MoF6 adsorbed on a full inhibitor layer of trimethoxy(propyl)silane (bound by Si(nPr)(OMe)3 → SiC5H13O2* + CH2O* + ½ H2; 2.0 per nm²) on clean Mo(110) (A = 1.54 nm², P = 10 Pa) was studied in transition-state theory on optB88-vdW//r²SCAN+rVV10 (remark: not checked against measurements; it binds more strongly between the inhibitors; the adsorbed precursor is ionized, so this holds only at about one per cell; with estimated vibrations), where its log10 of the equilibrium fractional coverage by the intact molecule at 400 °C, ignoring reactions equals 0.0.
H2 adsorbed on hydroxylated monoclinic ZrO2(-111), with 4.5 bridging OH per nm², carrying the product of O-H* + Mo(NMe2)4 → O-Mo(NMe2)3* + HNMe2 (1.33 nm² supercell) was studied in r²SCAN+rVV10 (remark: a bond of the adsorbed molecule is much longer than in the gas; includes a rearrangement of the surface; the precursor's own reaction is doubtful), where its Δμz of the cell on adsorption, with z along the outward normal and positive meaning positive end outward equals 0.12 e Å, its adsorption-energy ZPE correction equals 0.17 eV and its molar entropy of adsorption (harmonic) at 250 °C and 1 bar equals -132 J/(mol K).
Within transition-state theory on optB88-vdW//r²SCAN+rVV10, the reaction O-[C3H9Si]* + MoO2Cl2 → O-MoOCl2(O[C3H9Si])* at a full inhibitor layer of (dimethylamino)trimethylsilane (bound by SiMe3(NMe2) + H* → SiC3H9* + C2H7N; 3.1 per nm²), less one molecule per cell, on hydroxylated monoclinic HfO2(-111), with 2.3 terminal OH and 2.3 bridging OH per nm² (1.31 nm² cell, gas at 10 Pa) (remark: not checked against measurements; a higher saddle may lie on the way; the reference layer relaxed to a lower form; with estimated vibrations) is found to have an Arrhenius parameter Ea for the rate constant from the adsorbed state at 400 °C of 0.80 eV, a log10 of the rate constant from the adsorbed state in s⁻¹ at 400 °C of 7.2, a lg(k_rev/s⁻¹), T = 400 °C of 6.6 and a log₁₀ of the forward reaction rate per surface site (s⁻¹) at 400 °C, back reaction ignored of 4.2.
The reaction O-[C3H9Si]* + ZrCp(NMe2)3 → O-Zr(C5H5)(NMe2)2* + [C3H9Si]NMe2 (ZrCp(NMe2)3 = (cyclopentadienyl)tris(dimethylamido)zirconium) at a full inhibitor layer of (dimethylamino)trimethylsilane (bound by SiMe3(NMe2) + H* → SiC3H9* + C2H7N; 2.8 per nm²), less one molecule per cell, on non-crystalline SiO₂ with 4.1 surface OH groups per square nanometer (A = 1.45 nm², P = 10 Pa) was studied in transition-state theory on ωB97M-V//r²SCAN+rVV10 (remark: not checked against measurements; a higher saddle may lie on the way; from a constrained structure, not a true saddle; one patch of a glass that a learned potential made; the slab has a lower form; with estimated vibrations), where its log10 of the rate constant from the adsorbed state in s⁻¹ at 250 °C equals -13.3.